Task: estimate the DFT-r2SCAN result for AgPuF6 [P-31c].
Answer: saturation magnetic polarisation J_s 0.24 T